Computed values

## pristine tungsten (110) substrate, surface W atom (bonded to 10 W, and to N of the adsorbate; 0.1 Å above the adsorbate-free surface's top heavy atom; one of 2 alike) beside intact adsorbed imidazole, coverage 0.88 per nm²
PBEsol ΔSCF on r²SCAN+rVV10 geometries results
remark: its lab check passed, but had no case like this
core-level W 4f7/2 binding energy (from the Fermi level, calibrated to one measured line): 31.32 eV
core-level W 4f7/2 binding-energy shift (relative to the substrate's own line): -0.07 eV